Simulation summary

Within r2SCAN+rVV10, MgSi2 [R-3m] is found to have a density of states within about 0.2 eV of the Fermi level of 0.243 states/eV per atom and a mean Fermi velocity of 7.732 10⁵ m/s.

Sn2GeSi [Pmm2] (at 2 GPa) was studied in HSE, where its density of states within about 0.2 eV of the Fermi level equals 0.013 states/eV per atom.

ZnNb5 [P-62m] was studied in GGA-PBEsol, where its density of states within about 0.2 eV of the Fermi level equals 1.285 states/eV per atom, its Drude plasma energy (mean over directions) equals 4.250 eV, its Drude plasma energy (in the basal plane) equals 4.383 eV, its Drude plasma energy (along c) equals 3.972 eV, its resistivity times mean free path, ρλ (mean over directions) equals 8.851 10⁻¹⁶ Ω m² and its resistivity times mean free path, ρλ (in the basal plane) equals 8.573 10⁻¹⁶ Ω m².

Within r2SCAN-L, VNbTa3N5 [P3m1] is found to have a density of states within about 0.2 eV of the Fermi level of 0.053 states/eV per atom.

IrRu5CrTi [Amm2] (at 8 GPa) was studied in WC, where its density of states within about 0.2 eV of the Fermi level equals 1.009 states/eV per atom.

Al3MgO [Pm-3m] was studied in TM, where its density of states within about 0.2 eV of the Fermi level equals 0.805 states/eV per atom.

GaRhRuGe [F-43m] (at the lattice parameters of RuCoGaGe) was studied in r²SCAN, where its density of states within about 0.2 eV of the Fermi level equals 0.247 states/eV per atom, its mean Fermi velocity equals 4.072 10⁵ m/s, its Drude plasma energy (mean over directions) equals 4.146 eV and its resistivity times mean free path, ρλ (mean over directions) equals 21.10 10⁻¹⁶ Ω m².

Within HSE, Al6TaTi [C2/m] is found to have a density of states within about 0.2 eV of the Fermi level of 0.253 states/eV per atom.

SnCdSeTe [P4mm] was studied in GGA-PBEsol, where its density of states within about 0.2 eV of the Fermi level equals 0.220 states/eV per atom and its mean Fermi velocity equals 6.090 10⁵ m/s.

Within r²SCAN, Ni2RhMgC [P4/mmm] is found to have a density of states within about 0.2 eV of the Fermi level of 0.644 states/eV per atom, a Drude plasma energy (mean over directions) of 3.597 eV, a Drude plasma energy (in the basal plane) of 3.365 eV, a Drude plasma energy (along c) of 4.021 eV, a resistivity times mean free path, ρλ (mean over directions) of 12.08 10⁻¹⁶ Ω m² and a resistivity times mean free path, ρλ (in the basal plane) of 14.32 10⁻¹⁶ Ω m².

Mo2WV2 [R-3m] was studied in r²SCAN, where its density of states within about 0.2 eV of the Fermi level equals 0.552 states/eV per atom, its Drude plasma energy (mean over directions) equals 6.010 eV, its Drude plasma energy (in the basal plane) equals 6.249 eV, its Drude plasma energy (along c) equals 5.501 eV, its resistivity times mean free path, ρλ (mean over directions) equals 8.716 10⁻¹⁶ Ω m² and its resistivity times mean free path, ρλ (in the basal plane) equals 8.290 10⁻¹⁶ Ω m².

Within LDA+SOC, AuTi3 [P4/mmm] ((001) plane strained biaxially by +1%) is found to have a density of states within about 0.2 eV of the Fermi level of 1.026 states/eV per atom and a mean Fermi velocity of 1.991 10⁵ m/s.

CuAu3 [I4/mmm] ((100) plane strained biaxially by +1.2%) was studied in r²SCAN, where its density of states within about 0.2 eV of the Fermi level equals 0.262 states/eV per atom, its mean Fermi velocity equals 11.88 10⁵ m/s, its energy relative to the unstrained cell equals 0.466 meV/atom and its mean in-plane stress, positive in tension equals 0.278 GPa.

Within HSE, Ti2Os [P-3m1] is found to have a density of states within about 0.2 eV of the Fermi level of 0.338 states/eV per atom, a spin polarisation near the Fermi level of 23.04 %, a shear modulus (Hill average) of 97.03 GPa, a Young's modulus (Hill average) of 253.2 GPa, an elastic constant C11 of 344.3 GPa and an elastic constant C12 of 145.6 GPa.

Au5Pt [P4/mmm] was studied in DFT-LDA, where its density of states within about 0.2 eV of the Fermi level equals 0.362 states/eV per atom.

Within GGA-PBEsol, GaAuLaSr [F-43m] (at the lattice parameters of CaLaAuGa) is found to have a density of states within about 0.2 eV of the Fermi level of 0.655 states/eV per atom and a mean Fermi velocity of 4.911 10⁵ m/s.